Compound  Case  Theory  Mean nearest-neighbour (NN) spacing [Å]  Film thickness (nucleus to nucleus) [Å]
(110) body-centered tetragonal In surface  12.2 Å thick layer  DFT-PBE  3.350  9.695